Q: What does hybrid DFT (HSE06) give for orthorhombic BaPbO3 (barium lead oxide) [Pnma, No. 62]?
A: The calculated least direct gap is 2.70 eV.

Q: What does hybrid DFT (HSE06) give for monoclinic Ag4P2S7 [C2/c, No. 15]?
A: The calculated least direct gap is 2.97 eV and the calculated band gap with spin-orbit coupling is 2.90 eV.

Q: What does hybrid DFT (HSE06) give for orthorhombic O10Sn3Ti2 [Cmm2, No. 35]?
A: The calculated least direct gap is 3.61 eV and the calculated band gap with spin-orbit coupling is 3.62 eV.

Task: estimate the hybrid DFT (HSE06) result for trigonal ordered CuIn0.5Ga0.5O2 [P-3m1, No. 164].
Answer: calculated least direct gap 3.02 eV, calculated band gap with spin-orbit coupling 1.87 eV, density 6.32 g/cm³ and energy above competing phases 53 meV/atom